{"formula": "carbon", "sg": "Fd-3m", "case": "silicon–magnesium complex (Si_{C}–Mg_{C}), charge +1, spin 1/2, about Cs symmetry, nucleus: Mg with 9 C at 1.82 to 2.12 Å and 1 Si at 2.23 Å, part of the defect, 1.85 Å from the atom with the most spin", "xc": "PBEsol on HSE06 geometries", "remark": "probably depends on the cell's size; the isotropic part lacks core polarization", "²⁵Mg isotropic hyperfine coupling constant [MHz]": 0.28, "b(²⁵Mg) = (A∥ − a)/2 [MHz]": -1.51}
{"formula": "hafnium zirconate", "sg": "Pc", "case": "magnesium–fluorine complex (Mg_{Hf}–F_{O}), polar orthorhombic phase, Hf and Zr in alternate (001) planes, charge 0, spin 1/2, on the O site with 1 Hf and 2 Zr at a mean 2.11 Å, about C1 symmetry, nucleus: Mg with 6 O at 2.09 to 2.34 Å and 1 F at 2.28 Å, part of the defect, 2.1 Å from the atom with the most spin", "xc": "DD-PBE0 on HSE06 geometries", "remark": "this charge is never the stable one; the isotropic part lacks core polarization", "²⁵Mg isotropic hyperfine coupling constant [MHz]": 2.86, "b(²⁵Mg) = (A∥ − a)/2 [MHz]": -0.24}
{"formula": "4H-carborundum", "case": "magnesium–magnesium complex (Mg_{Si}–Mg_{Si}), 4H polytype, charge 0, spin 2, on the hexagonal site of Si and the quasi-cubic site of Si, about C1 symmetry, nucleus: Mg with 4 C at 2.06 to 2.13 Å, part of the defect, 2.06 Å from the atom with the most spin", "xc": "HSE06", "remark": "a state with opposed spins is lower; the ground state is unsure; the isotropic part lacks core polarization", "²⁵Mg isotropic hyperfine coupling constant [MHz]": 5.36, "b(²⁵Mg) = (A∥ − a)/2 [MHz]": 0.65}
{"formula": "rocksalt magnesium monoxide", "case": "vacancy–sodium complex (V_{Mg}–Na_{Mg}), charge -1, spin 1, about C2v symmetry, nucleus: Mg with 6 O at 2.02 to 2.17 Å, 2.17 Å from the atom with the most spin, mean of 2 alike", "xc": "r²SCAN on HSE06 geometries", "remark": "the isotropic part lacks core polarization", "²⁵Mg isotropic hyperfine coupling constant [MHz]": 2.10, "b(²⁵Mg) = (A∥ − a)/2 [MHz]": -0.40}